Within r2SCAN+rVV10, calcium telluride [F-43m, cubic] is found to have a net spin moment of 0.00 μB per atom.
Ra4Zr3TiO12 [P4/mmm] was studied in HSE06, where its computed fundamental gap including spin–orbit effects equals 3.20 eV, its ρ equals 8.04 g/cm³ and its signed distance to the hull of all other phases (positive above) equals 18 meV atom⁻¹.
HfVO<sub>4</sub> [C2/m, monoclinic] was studied in r2SCAN+U, with HSE06's ε∞, where its top of the phonon spectrum at Γ with the LO–TO correction applied equals 1029 cm⁻¹ and its maximum principal refractive index n<sub>max</sub> equals 2.10.
Within r2SCAN, ordered Mg<sub>0.8</sub>Zn<sub>0.2</sub>Se [Cmc2<sub>1</sub>, orthorhombic] is found to have an ε<sub>elec</sub> from r2SCAN of 4.58.
Zn2GeSiAs4 [I-4] was studied in phonons at Γ and the response to a field (r2SCAN), where its low-frequency dielectric constant used as input to AMSET equals 13.7 and its effective polar phonon energy equals 33 meV.
double perovskite Ba<sub>2</sub>NiMoO<sub>6</sub> (temperature: 300) was studied in PBEsol, where its relative contribution of four-phonon processes to the scattering of heat-carrying modes at 300 K, from the Boltzmann transport equation with the PBEsol functional equals 6.7 % and its phonon mean free path at 50% cumulative lattice thermal conductivity at 300 K (BTE, PBEsol) equals 34.8 nm.
Sr<sub>5</sub>Sn<sub>2</sub>As<sub>6</sub> [Pbam, orthorhombic] was studied in r2SCAN+rVV10, Reuss's bound at 300 K, where its r2SCAN Reuss-averaged bulk modulus at 300 K equals 42.8 GPa.
Within r2SCAN, Cu<sub>2</sub>InBS<sub>4</sub> [I-42m, tetragonal] is found to have a net spin moment of 0.00 μB per atom.